Computed values

According to DFT-r2SCAN, the point defect K_Cs in Cs2SbOF5 (I4mm, no. 107) (1/8 substitution) has a substitution energy of 0.28 eV.
At the r2SCAN+SOC level, a 2D sheet of TiS2I2 (C2/m, no. 12) (N = 2 layers) shows a VBM depth below vacuum of 5.90 eV.
At the optPBE-vdW level, the neodymium telluride NdTe2 (P4/nmm, no. 129) shows a total magnetic moment per atom of 1.07 μ_B/atom.
At the DFT-PBEsol level, Sc2CdSe4 (I41/amd) shows an a-axis lattice constant of 7.904 Å and a unit-cell parameter c of 11.15 Å.
At the PBE0 level, Ca2GeTe3 (Immm, no. 71) shows a compression modulus of 43 GPa.
According to DFT-HSE06, the point defect V_Sn⁰ in AgGa6Sn intermetallic (P4/mmm, no. 123) (32-atom supercell) has an electronic DOS in a window of about ±0.4 eV centered on the Fermi energy of 0.348 states/eV per atom.
According to DFT (LDA), InSb3S6 (Cmc21, no. 36) has a hole effective mass (harmonic mean over directions) of 1.078 m_0.
According to PET-MAD-S 1.6 (machine-learned potential), ordered AlSb0.25P0.75 (P-43m, no. 215) has a Hill shear modulus of 40.74 GPa, a VRH Young's modulus of 102.0 GPa, an energy of mixing ΔE_mix (reference states: AlP and AlSb, both in space group F-43m) of 71.58 meV/atom, a polycrystalline Poisson's ratio ν (Hill average) of 0.252, a HV (empirical estimate) of 6.151 GPa and a polycrystalline longitudinal sound velocity of 6.436 km s⁻¹.
At the DFT-r2SCAN level, the (100) surface plane of yttrium antimonide Y2Sb (P4/nmm, no. 129) (6.6 Å thick film) shows a vacuum work function of 3.19 eV.
According to DFT-r2SCAN, Sc3In3Sb2Te4 (P-1, no. 2) has a density ρ of 5.815 g cm⁻³, a mean NN distance of 2.955 Å, an a-axis lattice constant of 7.391 Å, a lattice parameter b of 7.483 Å, a unit-cell parameter c of 7.646 Å and a mean interatomic distance between scandium and its 6 nearest neighbouring atoms of 3.002 Å.
According to SCAN, Cr substituting for Sn in rock-salt SnTe (Fm-3m) (1 in 16) has a total spin magnetic moment of the cell of 4 Bohr magnetons and a highest spin moment of any atom of 4.019 Bohr magnetons.
At the DFT-r2SCAN level, the point defect V_Y⁰ in Y3CuSiSe7 (P63, no. 173) (24-atom supercell) shows a mean radial shift ⟨Δr⟩ of the defect's first neighbours (negative if inward) of 0.033 Å and a maximum change in position of a host atom of 0.213 Å.